Simulation summary

With RPBE on r²SCAN geometries, we obtain for Ge substituting for Ti in amorphous TiSi (arithmetic mean over sites) (remark: not checked against measurements; a learned potential made the glass; some hops differ from the host atom's; only 2 sites gave a value; sites were chosen for an easy hop of the host's atom) a vacancy-assisted diffusion activation energy measured from the Ti self-diffusion value (difference of migration barriers, less the binding to the vacancy) of -0.08 eV.